Task: estimate the rev-vdW-DF2 result for splitting of chemisorbed COOH into adsorbed CO2 and a hydrogen adatom on Si-terminated WSi2(112) with the tetragonal structure.
Answer: r(O···H) of the scissile bond in the transition structure 1.27 Å, imaginary frequency of the transition state (magnitude, rigid slab) 1208 cm^-1, net Bader charge of the adsorbate at the transition state -1.09 e and ΔZPE‡ (forward) -0.15 eV

Q: What does rev-vdW-DF2 give for OH* dissociation to H* and O* on the Co(0001) surface?
A: The r(O···H) of the scissile bond in the transition structure is 1.31 Å, the imaginary frequency of the transition state (magnitude, rigid slab) is 1253 cm^-1, the net Bader charge of the adsorbate at the transition state is -0.79 e and the ΔZPE‡ (forward) is -0.19 eV.

Q: What does rev-vdW-DF2 give for the CH3CH2OH + Cl → CH3CH2O + HCl reaction with all species adsorbed on Ni(111)?
A: The r(O···H) of the scissile bond in the transition structure is 2.02 Å, the hydrogen-chlorine distance in the activated complex (bond being formed) is 1.32 Å, the imaginary frequency of the transition state (magnitude, rigid slab) is 51 cm^-1, the net Bader charge of the adsorbate at the transition state is -0.54 e and the ΔZPE‡ (forward) is -0.12 eV.

Q: What does rev-vdW-DF2 give for the HCOOH + Cl → HCOO + HCl reaction with all species adsorbed on Rh(111)?
A: The r(O···H) of the scissile bond in the transition structure is 2.61 Å, the hydrogen-chlorine distance in the activated complex (bond being formed) is 1.31 Å, the imaginary frequency of the transition state (magnitude, rigid slab) is 54 cm^-1, the net Bader charge of the adsorbate at the transition state is -0.52 e and the ΔZPE‡ (forward) is -0.10 eV.

Q: What does rev-vdW-DF2 give for cleavage of hydrogen from surface-bound CH3OH, with CH3O and H both staying adsorbed, on C54-TiSi2(111) terminated by silicon?
A: The r(O···H) of the scissile bond in the transition structure is 1.30 Å, the imaginary frequency of the transition state (magnitude, rigid slab) is 1277 cm^-1, the net Bader charge of the adsorbate at the transition state is -0.54 e and the ΔZPE‡ (forward) is -0.20 eV.

Q: What does rev-vdW-DF2 give for the bond scission of adsorbed RuO(OH) that gives RuO2* and H* on ruthenium (0001)?
A: The r(O···H) of the scissile bond in the transition structure is 1.42 Å, the imaginary frequency of the transition state (magnitude, rigid slab) is 1262 cm^-1, the net Bader charge of the adsorbate at the transition state is -0.79 e and the ΔZPE‡ (forward) is -0.21 eV.

Q: What does rev-vdW-DF2 give for *H2O + *Cl → *HCl + *OH over Mo/N-terminated β-phase Mo2N(001)?
A: The r(O···H) of the scissile bond in the transition structure is 3.76 Å, the hydrogen-chlorine distance in the activated complex (bond being formed) is 1.31 Å, the imaginary frequency of the transition state (magnitude, rigid slab) is 158 cm^-1, the net Bader charge of the adsorbate at the transition state is -0.55 e and the ΔZPE‡ (forward) is -0.13 eV.

Q: What does rev-vdW-DF2 give for the surface step H2O* + Br* ⟶ HBr* + OH* on Mo3Si(110) terminated by Si?
A: The r(O···H) of the scissile bond in the transition structure is 2.63 Å, the hydrogen-bromine distance in the activated complex (bond being formed) is 1.45 Å, the imaginary frequency of the transition state (magnitude, rigid slab) is 107 cm^-1, the net Bader charge of the adsorbate at the transition state is -0.76 e and the ΔZPE‡ (forward) is -0.12 eV.

Task: estimate the rev-vdW-DF2 result for the splitting of adsorbed COOH into adsorbed CO2 and one hydrogen adatom on the silicon-terminated (10-11) plane of hexagonal MoSi2.
Answer: r(O···H) of the scissile bond in the transition structure 1.41 Å, imaginary frequency of the transition state (magnitude, rigid slab) 1150 cm^-1, net Bader charge of the adsorbate at the transition state -1.29 e and ΔZPE‡ (forward) -0.21 eV

Q: What does rev-vdW-DF2 give for the reaction acac* + H2O* → Hacac* + OH* on Mo(110) (Hacac: acetylacetone (enol), acac: acetylacetonate)?
A: The r(O···H) of the scissile bond in the transition structure is 1.35 Å, the oxygen-hydrogen distance in the activated complex (bond being formed) is 1.13 Å, the imaginary frequency of the transition state (magnitude, rigid slab) is 679 cm^-1, the net Bader charge of the adsorbate at the transition state is -1.87 e and the ΔZPE‡ (forward) is -0.08 eV.

Q: What does rev-vdW-DF2 give for the reaction CH3C(CH)OH* → CH3C(CH)O* + H* on Cu(111)?
A: The r(O···H) of the scissile bond in the transition structure is 1.50 Å, the imaginary frequency of the transition state (magnitude, rigid slab) is 1027 cm^-1, the net Bader charge of the adsorbate at the transition state is -0.64 e and the ΔZPE‡ (forward) is -0.20 eV.

Q: What does rev-vdW-DF2 give for protonation of adsorbed acac by HCOOH* to form Hacac* and HCOO* on Ir(111) (Hacac: acetylacetone (enol), acac: acetylacetonate)?
A: The r(O···H) of the scissile bond in the transition structure is 1.17 Å, the oxygen-hydrogen distance in the activated complex (bond being formed) is 1.25 Å, the imaginary frequency of the transition state (magnitude, rigid slab) is 270 cm^-1, the net Bader charge of the adsorbate at the transition state is -0.66 e and the ΔZPE‡ (forward) is -0.07 eV.

Q: What does rev-vdW-DF2 give for the decomposition CHOH* → HCO* + H* over MnP-structured RhSi (011), Si termination, axes b < a < c?
A: The r(O···H) of the scissile bond in the transition structure is 1.33 Å, the imaginary frequency of the transition state (magnitude, rigid slab) is 1053 cm^-1, the net Bader charge of the adsorbate at the transition state is -0.47 e and the ΔZPE‡ (forward) is -0.18 eV.

Q: What does rev-vdW-DF2 give for CH3C(CH)OH* → CH3C(CH)O* + H* on Al/Co-terminated CoAl(110)?
A: The r(O···H) of the scissile bond in the transition structure is 1.28 Å, the imaginary frequency of the transition state (magnitude, rigid slab) is 1334 cm^-1, the net Bader charge of the adsorbate at the transition state is -1.20 e and the ΔZPE‡ (forward) is -0.18 eV.

Task: estimate the rev-vdW-DF2 result for the reaction H2O* → OH* + H* on Al-terminated RuAl(100).
Answer: r(O···H) of the scissile bond in the transition structure 1.27 Å, imaginary frequency of the transition state (magnitude, rigid slab) 1261 cm^-1, net Bader charge of the adsorbate at the transition state -0.54 e and ΔZPE‡ (forward) -0.17 eV

Q: What does rev-vdW-DF2 give for the reaction CH3OH* → CH3O* + H* on N/Ti-terminated TiN(100)?
A: The r(O···H) of the scissile bond in the transition structure is 1.29 Å, the imaginary frequency of the transition state (magnitude, rigid slab) is 975 cm^-1, the net Bader charge of the adsorbate at the transition state is -0.16 e and the ΔZPE‡ (forward) is -0.16 eV.